When the V$_\text{O}$-Nb$_\text{Ti}$ associate in rutile (O$_2$Ti) is calculated with hybrid DFT (HSE06) (remark: sensitive to the host's soft mode), the metastable E(2+/+) - E$_{VBM}$ is 3.13 eV, the metastable E$_{CBM}$ - E(2+/+) is 0.26 eV, the metastable E(+/0) - E$_{VBM}$ is 3.14 eV and the metastable E$_{CBM}$ - E(+/0) is 0.24 eV.
When Ca$_2$Ga$_4$GeZn$_3$ (001) in P$\bar{4}$m2 (terminated by a half-occupied layer of Ca, with Ga beneath) is calculated with DFT (r2SCAN), the vacuum work function is 3.27 eV.
When neutral V$_\text{Co}$ in CoRu in Pmma (at the Co-rich extreme) is calculated with DFT (r2SCAN), the defect formation energy without geometry optimisation is 1.87 eV and the change in net magnetic moment is 2.1 μB.
When V$_\text{In}$ in In$_3$S$_6$Y in P2$_1$/m (Wyckoff site 2e at 0.6, 0.25, 0.17, growth conditions giving the lowest defect formation energy) is calculated with r²SCAN with HSE06 band edges (remark: further charges may be stable), the defect formation energy E^f for a mid-gap Fermi level is 1.60 eV.
We ran DFT (r2SCAN) on Ba$_3$BiO$_6$ (001) in P2$_1$/c (O-terminated, with O and 2 Ba beneath) and found that its vacuum work function is 4.00 eV.
When the (111) surface of Ti8ON7 in Fm-3m (ending in half a plane of Ti over ON3) is calculated with DFT (r2SCAN), the vacuum work function is 3.85 eV.
We ran r²SCAN+rVV10 on neutral V$_\text{Cd}$ in chalcopyrite CdP$_2$Sn (at the Cd-rich extreme) and found that its formation enthalpy is 2.91 eV.
When an electron trapped by its own lattice distortion in ordered PbZr$_{0.5}$Ti$_{0.5}$O$_3$ in P4mm is calculated with DFT (r2SCAN), the energy gain of the trapped state over the delocalized state is 0.32 eV, the trap level below the conduction band edge is 1.06 eV and the strain energy of the distorted lattice is 0.74 eV.